Within r2SCAN ΔSCF, a complex of a gallium-on-arsenic antisite defect and a vacant arsenic site in gallium arsenide (charge -1, atom: As with 4 Ga at 2.43 to 2.47 Å, 4.0 Å from the defect) (remark: such values missed their lab check; one k-point can split like atoms by about 0.3 eV) is found to have an EB(As 3d) − EB(As 3d, perfect crystal) of -0.37 eV, an initial-state component of the arsenic 3d XPS chemical shift, referenced to the defect-free host of -0.36 eV and a core-hole screening component of the arsenic 3d XPS chemical shift vs. the defect-free crystal of -0.01 eV.